Simulation summary

gaseous ZnCl2(thf), name: dichloro(tetrahydrofuran)zinc by binary-encounter-Bethe (BEB) theory on Hartree-Fock orbitals with an ωB97M-V threshold (remark: not checked against measurements) → Maxwellian-averaged ionization rate coefficient at an electron temperature of 2 eV 3.2e-16 m³/s, Maxwellian-averaged ionization rate coefficient at an electron temperature of 3 eV 3.1e-15 m³/s, Maxwellian-averaged ionization rate coefficient at an electron temperature of 5 eV 2.2e-14 m³/s, Maxwellian-averaged ionization rate coefficient at an electron temperature of 10 eV 1.2e-13 m³/s
cubic Laves phase NaPt2 by r2SCAN → length of lattice vector a 7.507 Å [experiment: a = 7.48 Å (C15 Cu2Mg type)]
β-Si3N4 (space group P63/m), As on N's site, charge -1, spin 1/2, on the N site with 3 Si at a mean 1.74 Å, about C1 symmetry, nucleus: Si with 4 N at 1.71 to 1.74 Å, 3.2 Å from the atom with the most spin by r²SCAN on HSE06 geometries (remark: this charge is never the stable one) → Voronoi atomic spin population ρ 0.035 electrons
zinc-blende AlAs (space group F-43m), P on Al's site by r2SCAN → number of unpaired electrons per defect of charge +2 0.0, number of unpaired electrons per defect of charge +1 1, number of unpaired electrons per defect of charge 0 0.0, number of unpaired electrons per defect of charge -1 1, P site-projected magnetic moment inside the PAW augmentation sphere, defect charge +1 0.12 μ_B, P site-projected magnetic moment inside the PAW augmentation sphere, defect charge -1 0.22 μ_B
CHNH* → CNH* + H* on the Al-terminated RuAl(100) surface by harmonic transition-state theory on r²SCAN+rVV10//rev-vdW-DF2 (remark: the same calculation in rev-vdW-DF2 missed its lab check on barriers) → log10(kf/s⁻¹) at 200 °C 2.9, log10(kf/s⁻¹) at 300 °C 4.6, log10(kf/s⁻¹) at 400 °C 5.8, base-10 logarithm of the per-site reverse rate constant in s⁻¹ at 300 °C and unit coverages 11.7
tricarbonyl(2,3-dimethylbutadiene)ruthenium adsorbed on 4H-SiC(0001), with one OH on each top Si atom, adsorbed without dissociation, 1.02/nm² by rev-vdW-DF2//r²SCAN+rVV10 (remark: not checked against measurements; an idealized termination) → adsorption energy, negative when adsorption is favourable -0.51 eV
amorphous SiO2 surface bearing 4.1 OH groups per nm², reaction O-H* + Hf(OiPr)4 → O-Hf(OiPr)3* + iPrOH (Hf(OiPr)4 = tetraisopropoxohafnium) at a full inhibitor layer of bis(dimethylamino)dimethylsilane (bound by SiMe2(NMe2)2 + H* → SiC4H12N* + C2H7N; 2.1 per nm²), at a gas pressure of 10 Pa, in a 1.45 nm² simulation cell by transition-state theory on optB88-vdW//r²SCAN+rVV10 (remark: not checked against measurements; an unconfirmed saddle; one patch of a glass that a learned potential made; the slab has a lower form; with estimated vibrations) → Arrhenius activation energy for reaction from the adsorbed state (250 °C) 0.73 eV, log10 of the rate constant from the adsorbed state in s⁻¹ at 250 °C 6.0, log kb (base 10, backward reaction, s⁻¹) at 250 °C 6.8, log10 of the fraction of impinging molecules that react at 250 °C -4.0
dissociative attachment process e + RhOI → I + RhO⁻ in the gas phase by PBE0-D3(BJ)//ωB97X-D3(BJ) (remark: not checked against measurements) → thermodynamic energy threshold E_thr at 0 K 1.02 eV
gas-phase dissociative ionization e⁻ + tmeda → (CH3)2NCH2CH2N(CH2)CH3⁺ + H + 2 e⁻, parent molecule: tetramethylethylenediamine by PBE0-D3(BJ)//ωB97X-D3(BJ) → thermodynamic energy threshold E_thr at 0 K 8.89 eV
monoclinic ZrO2 (space group #14), Cu atom occupying a Zr lattice site, charge -2, spin 1/2, about C1 symmetry, nucleus: O with 4 Zr at 2.14 to 2.26 Å, 4.41 Å from the atom with the most spin by HSE06 → ¹⁷O A-tensor eigenvalue of smallest magnitude -1.06 MHz, intermediate-magnitude principal value of the ¹⁷O hyperfine tensor -1.08 MHz, ¹⁷O principal hyperfine coupling constant (largest in magnitude) -3.46 MHz, core-polarisation term of the isotropic ¹⁷O HFCC 0.54 MHz
Heusler ScPd2Ga, cell and coordinates from the r²SCAN meta-GGA by LAK + Boltzmann transport with a constant mean free path (remark: not checked against measurements; the lattice has imaginary phonons at 295 K in one or more functionals) → transverse orbital magnetoresistance Δρ/ρ at Bλ = 100 T nm (averaged over three axes) 0.90 %, transverse orbital magnetoresistance Δρ/ρ at Bλ = 1000 T nm (averaged over three axes) 26 %, orbital Δρ/ρ (B ∥ I, three-axis average, Bℓ = 100 T nm) 0.28 %, orbital Δρ/ρ (B ∥ I, three-axis average, Bℓ = 1000 T nm) 7.8 %
amorphous InGaZnO4, O atom (bonded to 1 In, 1 Ga and 1 Zn; 3.22 Å from the defect) at interstitial H (charge +1; as a hydroxyl; nearest metals Zn at 2.4 Å, Ga at 2.5 Å, In at 2.8 Å, In at 2.9 Å and Zn at 2.9 Å) by r2SCAN (remark: such values missed their lab check; a learned potential made the glass; includes a lasting rearrangement of the glass) → nuclear quadrupole coupling constant C_Q of ¹⁷O 4.31 MHz, asymmetry parameter η of the electric field gradient tensor 0.88
gas-phase reaction Si(CH3)3(N(CH3)2) + cyclo[OSiH2OSiH2OSiH2OSiH2] → Si(CH3)3(OSiH2OSiH2OSiH2OSiH2N(CH3)2), second reactant: a molecular model of a siloxane ring of four Si; surface modeled: silica by ωB97X-D3(BJ) → Hirshfeld charge on the less positive Si at the reaction site in the product 0.43 e, Hirshfeld charge on the more positive Si at the reaction site in the product 0.45 e
the gas-phase reaction BiH2(SMe) → BiH + MeSH by ωB97M(2)//PBE0-D3(BJ) (remark: not checked against measurements; the products need a change of spin) → enthalpy of activation, ΔH‡, at T = 298 K for one step 119.2 kJ/mol
the reaction CH3CH* + O* → CH2CH* + OH* on Ir(211) by harmonic transition-state theory on rev-vdW-DF2 (remark: this method missed its lab check on barriers) → log10 of the forward rate coefficient in s⁻¹ per surface site at 200 °C, for unit coverages of the reactants -3.5, log10 of the forward rate coefficient in s⁻¹ per surface site at 300 °C, for unit coverages of the reactants -0.7, log10 of the forward rate coefficient in s⁻¹ per surface site at 400 °C, for unit coverages of the reactants 1.3, base-10 logarithm of the per-site reverse rate constant in s⁻¹ at 300 °C and unit coverages -2.5
CH2NC(CH2)N* on Si-terminated NiSi2(111) by optB88-vdW//rev-vdW-DF2 (remark: the same calculation in rev-vdW-DF2 missed its lab check) → E_form (ref. CH4(g), NH3(g), H2(g)) 3.93 eV
single adatom of Mo on Co(0001) with one quarter of its top-layer sites taken by Ta by r²SCAN+rVV10 (remark: not checked against measurements; the added element's arrangement is assumed) → lowest hopping diffusion barrier 0.944 eV, adatom–surface atom exchange barrier, Eex 1.408 eV
gas-phase reaction TaCl5 + H2O → TaCl4(OH) + HCl by ωB97M(2)//PBE0-D3(BJ) (remark: not checked against measurements; the barrier from the reactants' complex may be much higher) → HTS − ΣH(separated reactants) at 298 K, one step 5.1 kJ/mol
Si3Ge (P-4m2) with B on 0.694% of the Si sites (2.5×10²⁰ cm⁻³), ordered alloy, periodic array of neutral dopants, site beside 4 Si, at the undoped r2SCAN lattice, site symmetry -42m, no spin-orbit coupling by r2SCAN (remark: not checked against measurements; another form is close in energy, and other methods may prefer it) → no. of itinerant holes per dopant atom 1
hexagonal Re (space group #194), Sb substituting for Re at the I2 intrinsic stacking fault on (0001) by r2SCAN (remark: not checked against measurements; the reference site may not be converged) → ΔE_seg (site adjacent to the fault plane, nearest position, negative = segregation favored) 0.056 eV, minimum segregation energy among sites near the fault, negative if attractive -0.062 eV
the 180° domain wall on (10-10) in wurtzite BeO, the zigzag inversion boundary IDB*, at +2% biaxial strain across the polar axis by LDA on r²SCAN+rVV10 geometries (remark: not checked against measurements) → γDW 226.9 mJ/m², Peierls barrier of the domain wall per unit area 467.9 mJ/m²
HBr attack on a Ga(OH)2(H2O)-AsH2 cluster representing GaAs with Ga–As bond rupture in aqueous medium, 1 M pre-complexed etchant, +3 explicit H2O, new metal-ligand bond forms first by r²SCAN-D4/SMD//B3LYP-D4 (remark: this method missed its lab check; the change with temperature is unreliable; the metal has fewer neighbors than in many solids, so may react far more easily than its film; the metal may hold too few waters; ωB97M-V's barriers on metals are below measured ones) → log10 k (Eyring, per bond, k in s⁻¹, 80 °C, 1 M preassociated etchant) 3.0
slab model of the orthorhombic Pca21 HfO2 (001) surface (free-standing, 6 cation layers), P ∥ c, OH⁻(ads) on the P+ face and H⁺(ads) on the P− face, 1 of each per 26 Å² cell by r²SCAN+rVV10 (remark: not checked against measurements; rough, as the bare film leaves this phase) → reaction energy relative to the bare film per pair of charges added to the surfaces, with uptake of H2O (negative if favorable) -1.065 eV
cubic W (space group #229), W-site Ta at the energy barrier top for 1/2[1-11] shear on (110) by r2SCAN → Bader charge on Ta at the site closest to the fault plane 0.79 e, nearest-neighbour distance of Ta at the site closest to the fault plane 2.766 Å, net atomic charge of Ta from Bader analysis, far from the fault 0.81 e, nearest-neighbor distance of Ta far from the fault 2.762 Å, V_rel (far from the fault) 1.6 Å^3